Simulation summary

* 6-cation-layer rutile (P42/mnm) TiO2(110) slab in vacuum, 2×1, bare, 2 Lu for Ti and 1 O vacancy per cell (38 Å²), dopants in the cation layer just beneath the outermost one: r2SCAN+rVV10 (remark: this method missed its lab check) segregation energy from the film's middle (negative if favorable) -0.387 eV per Lu